Compound & System & Theory & Remark & non-dissociative adsorption energy (negative if bound) [eV] \\
\hline
dried amorphous SiO2, with strained, exposed Si and 1.4 free OH per nm² & SiHCl3 adsorbed, 1.45 nm² cell & optB88-vdW//r²SCAN+rVV10 & not checked against measurements; one patch of a glass that a learned potential made; the slab has a lower form & -0.74 \\
W (110), bare & (cyclopentadienyl)tris(dimethylamido)hafnium adsorbed on a full inhibitor layer of trimethoxy(phenyl)silane (bound by SiPh(OMe)3 → SiC9H13O3* + ½ H2; 1.3 per nm²), supercell area of 1.48 nm² & r²SCAN+rVV10 & not checked against measurements & -1.18 \\